First-principles data

CoSnWO<sub>6</sub> [Pbcn, no. 60] by r2SCAN+U+rVV10 -> density 7.65 g/cm³, energy above competing phases 30 meV/atom
Hf<sub>3</sub>O<sub>5</sub> [P2<sub>1</sub>/m, no. 11] by r2SCAN -> net magnetic moment 0.00 μB per atom